[r2SCAN] orthorhombic CoFeMn [Pnma], uniaxially strained by +1% along [010]: longest distance from Fe to its first shell of neighbours = 2.454 Å, mean transverse strain = -0.215 %
[PBEsol] monoclinic FePt5 [C2/m], +2% (100) biaxial strain: longest distance from Fe to its first shell of neighbours = 2.794 Å, strain normal to the (100) plane = -2.595 %
[rVV10] triclinic C14H10Br4FeS9 [P-1], at p = 2 GPa: longest distance from Fe to its first shell of neighbours = 2.353 Å, change in volume = -9.244 %
[PBEsol] monoclinic Fe9Ge [C2/m], uniaxially strained by +0.8% along [001]: longest distance from Fe to its first shell of neighbours = 2.909 Å, mean transverse strain = -0.159 %
[PBEsol] orthorhombic FeNi4Rh [Amm2]: longest distance from Fe to its first shell of neighbours = 2.583 Å
[PBEsol] Fe5Ir [Amm2] (remark: doubtful): longest distance from Fe to its first shell of neighbours = 2.618 Å
[PBEsol] orthorhombic FeMnPtTi [Pmmm], uniaxially strained by +1.2% along [001]: longest distance from Fe to its first shell of neighbours = 2.807 Å, mean transverse strain = -0.406 %
[PBEsol] orthorhombic Fe13Ni [Amm2], -0.75% (100) biaxial strain (remark: doubtful): longest distance from Fe to its first shell of neighbours = 2.471 Å, strain normal to the (100) plane = 0.310 %
[r2SCAN] post-perovskite Fe2O3 [Cmcm], -1.6% (001) biaxial strain: longest distance from Fe to its first shell of neighbours = 2.644 Å, strain normal to the (001) plane = 2.329 %
[r2SCAN] orthorhombic Al2CoFe2Ga2 [Fmmm], -3% (001) biaxial strain: longest distance from Fe to its first shell of neighbours = 2.449 Å, strain normal to the (001) plane = 1.730 %
[PBEsol] rhombohedral Fe2Sb3 [R-3c], +0.75% (0001) biaxial strain (remark: doubtful): longest distance from Fe to its first shell of neighbours = 2.562 Å
[r2SCAN] orthorhombic CdCoFe14 [Cmmm], -1.2% (001) biaxial strain: longest distance from Fe to its first shell of neighbours = 3.020 Å, strain normal to the (001) plane = 0.863 %
[PBEsol] orthorhombic Co2Fe3MnNi2 [Amm2] (remark: doubtful): longest distance from Fe to its first shell of neighbours = 2.496 Å
[r2SCAN] orthorhombic Co3FeMnNi3 [Cccm]: longest distance from Fe to its first shell of neighbours = 2.517 Å
[PBEsol] orthorhombic Fe3Ni2Pt [Cmmm]: longest distance from Fe to its first shell of neighbours = 2.587 Å
[PBEsol] orthorhombic Co3Fe3Pt2 [Fmmm], -1.5% (010) biaxial strain: longest distance from Fe to its first shell of neighbours = 2.581 Å, strain normal to the (010) plane = 1.757 %